Calculated properties

gaseous SnCl(OH)3, name: chlorotrihydroxotin by binary-encounter-Bethe (BEB) theory on G0W0 levels//ωB97X-D3(BJ) (remark: not checked against measurements) -> total cross section for ionization by electron impact at 200 eV 10.0 Å², total cross section for ionization by electron impact at 500 eV 6.04 Å², total cross section for ionization by electron impact at 1000 eV 3.70 Å²
gaseous BF3(NHMe2), name: (dimethylamine)trifluoroboron by binary-encounter-Bethe (BEB) theory on G0W0 levels//ωB97X-D3(BJ) (remark: not checked against measurements) -> total cross section for ionization by electron impact at 200 eV 11.1 Å², total cross section for ionization by electron impact at 500 eV 7.01 Å², total cross section for ionization by electron impact at 1000 eV 4.38 Å²
gaseous MoMeF5, name: pentafluoro(methyl)molybdenum by binary-encounter-Bethe (BEB) theory on G0W0 levels//ωB97X-D3(BJ) (remark: not checked against measurements) -> total cross section for ionization by electron impact at 200 eV 11.7 Å², total cross section for ionization by electron impact at 500 eV 7.62 Å², total cross section for ionization by electron impact at 1000 eV 4.82 Å²